Computed values

Task: estimate the rSCAN result for Ta$_{3}$BiN$_{4}$O$_{4}$ (No. 8).
Answer: average volume per atom 14 A^3/atom

Task: estimate the optB86b-vdW result for GeSi$_{7}$ (No. 38) (+1% biaxial strain in the (100) plane).
Answer: m$_{e}$* 0.31 m₀

Task: estimate the PBEsol result for Sc4IrPtGa2 (R-3m) (+1.6% biaxial strain in the (0001) plane, other dimensions held).
Answer: average nearest-neighbor distance 2.813 Å, d$_{min}$(Sc–first shell) 2.798 Å and distance from scandium to the furthest atom in its first coordination sphere 2.881 Å

Task: estimate the revPBE result for Zr2Ta2Si3Ge (Pm).
Answer: N(E) within ~0.2 eV of E$_{F}$ 0.449 states/eV per atom